Calculated properties

[r²SCAN] CdZn6Se7 (R3m): elastic Debye temperature = 260.4 K
[PBEsol] tetragonal ordered In0.2Al0.8P0.2Sb0.8 (I-4, no. 82), at 1 gigapascals: elastic Debye temperature = 283.0 K
[PBEsol] orthorhombic Cu3Ag (Pmmn, no. 59): elastic Debye temperature = 290.8 K
[r²SCAN] HfTiNbSn (P4mm): elastic Debye temperature = 297.4 K
[PBEsol] tetragonal B4P3Bi (I-42m, no. 121): elastic Debye temperature = 673.5 K
[HISS] MoPt3 (R-3m): elastic Debye temperature = 269.1 K
[r²SCAN] tetragonal Sc2HfIn (P4/mmm, no. 123): elastic Debye temperature = 300.0 K
[PBEsol] orthorhombic ordered CaSe0.25Te0.75 (Cmmm, no. 65): elastic Debye temperature = 266.6 K
[MACE-MPA-0 (machine-learned potential)] cubic CoNiAs (F-43m, no. 216): elastic Debye temperature = 369.4 K
[HSE06] SrLi2Ni (Cmcm): elastic Debye temperature = 258.3 K
[HISS] trigonal InTe2 (P-3m1, no. 164): elastic Debye temperature = 133.2 K
[MACE-MPA-0 (machine-learned potential)] hexagonal Fe3As (P63/mmc, no. 194): elastic Debye temperature = 239.5 K
[PBEsol] orthorhombic Zn2PtO4 (Cmmm, no. 65): elastic Debye temperature = 368.4 K
[r²SCAN] trigonal InGa2Al3N6 (P3m1, no. 156): elastic Debye temperature = 672.5 K
[PET-OMAD-S (machine-learned potential)] trigonal ScTi3Bi2P2 (P-3m1, no. 164), P3m1 ordering, 2% unlike pairs: elastic Debye temperature = 330.0 K
[SOGGA] YHfIr2 (P4/mmm): elastic Debye temperature = 255.6 K